Calculated properties

## amorphous SiO2 with 4.1 OH per nm², HfI4 adsorbed on a full inhibitor layer of (dimethylamino)trimethylsilane (bound by SiMe3(NMe2) + H* → SiC3H9* + C2H7N; 2.8 per nm²), 1.45 nm² cell
rev-vdW-DF2//r2SCAN+rVV10 results
remark: not checked against measurements; one patch of a glass that a learned potential made; the slab has a lower form
molecular adsorption energy (negative if bound): -0.37 eV